[r2SCAN+rVV10 with HSE06 band edges] zinc-blende indium monoantimonide, Al in an interstitial position (Al_i), Δμ_i = 0 for all elements, relative to the elemental phases (remark: an unsure finite-size correction; a lower state may be missing; not checked against measurements): formation energy with Fermi level in mid gap = 1.54 eV, most stable charge with Fermi level in mid gap = 1 e
[r2SCAN with HSE06 band edges] anatase titanium(IV) oxide (I41/amd), substitutional Ba on the Ti site (BaTi), Δμ_i = 0 for all elements, relative to the elemental phases (remark: not converged with the cell's size; not checked against measurements): formation energy with Fermi level in mid gap = 7.96 eV, most stable charge with Fermi level in mid gap = 0.00 e
[rev-vdW-DF2 with HSE06 band edges] monoclinic HfO2 (P21/c), Ca on Hf's site, with the pure elements as reservoirs (remark: not checked against measurements): formation energy with Fermi level in mid gap = 3.07 eV, most stable charge with Fermi level in mid gap = -2 e
[r2SCAN with HSE06 band edges] B-ditantalum pentoxide, Ru in an interstitial position (Ru_i), Δμ_i = 0 for all elements, relative to the elemental phases (remark: a lower state may be missing; not checked against measurements): formation energy with Fermi level in mid gap = 0.34 eV, most stable charge with Fermi level in mid gap = 2 e
[rev-vdW-DF2 with HSE06 band edges] 3C-SiC (F-43m), B on Si's site, with the pure elements as reservoirs (remark: not checked against measurements): formation energy with Fermi level in mid gap = 1.99 eV, most stable charge with Fermi level in mid gap = -1 e
[HSE06 hybrid DFT] cubic zinc monoselenide, substitutional Cr on the Zn site (CrZn), Δμ_i = 0 for all elements, relative to the elemental phases (remark: a hybrid suits this metal reservoir poorly; not checked against measurements): formation energy with Fermi level in mid gap = 0.76 eV, most stable charge with Fermi level in mid gap = 0.00 e, formation energy with Fermi level at valence band top (charge +1) = 0.27 eV, formation energy with Fermi level at valence band top (charge 0) = 0.76 eV, formation energy with Fermi level at valence band top (charge -1) = 2.90 eV
[rev-vdW-DF2 with HSE06 band edges] ScAl7N8 (Cm), Sb on Al's site, an ordered alloy, on the 2a site with 4 N neighbours at a mean 1.91 Å, with the pure elements as reservoirs (remark: not checked against measurements): formation energy with Fermi level in mid gap = 6.00 eV, most stable charge with Fermi level in mid gap = 2 e
[HSE06 hybrid DFT] 2H-tungsten(IV) sulfide (P63/mmc), Ta in an interstitial position (Ta_i), Δμ_i = 0 for all elements, relative to the elemental phases (remark: a lower state may be missing; a hybrid suits this metal reservoir poorly; not checked against measurements): formation energy with Fermi level in mid gap = 4.55 eV, most stable charge with Fermi level in mid gap = 2 e, formation energy with Fermi level at valence band top (charge +2) = 2.96 eV, formation energy with Fermi level at valence band top (charge 0) = 5.38 eV, formation energy with Fermi level at valence band top (charge -1) = 6.90 eV
[HSE06 hybrid DFT] lead zirconate titanate 50/50 (R3m), substitutional Si on the Pb site (SiPb), 3a site, 9-fold coordinated by O, average neighbour distance 2.77 Å, with elemental reservoirs (remark: not checked against measurements): formation energy with Fermi level in mid gap = -2.20 eV, most stable charge with Fermi level in mid gap = 2 e, formation energy with Fermi level at valence band top (charge +2) = -6.13 eV, formation energy with Fermi level at valence band top (charge 0) = -0.40 eV
[rev-vdW-DF2 with HSE06 band edges] zinc-blende GaP (F-43m), O on P's site, with the pure elements as reservoirs (remark: not checked against measurements): formation energy with Fermi level in mid gap = -0.63 eV, most stable charge with Fermi level in mid gap = 0.00 e
[r2SCAN+rVV10 with HSE06 band edges] 2H-MoSe2 (P63/mmc), P on Se's site, with the pure elements as reservoirs (remark: not checked against measurements): formation energy with Fermi level in mid gap = 0.99 eV, most stable charge with Fermi level in mid gap = -1 e
[r2SCAN with HSE06 band edges] HfZrO4 (P21), P on Zr's site, an ordered alloy, with the pure elements as reservoirs (remark: not checked against measurements): formation energy with Fermi level in mid gap = 6.84 eV, most stable charge with Fermi level in mid gap = 1 e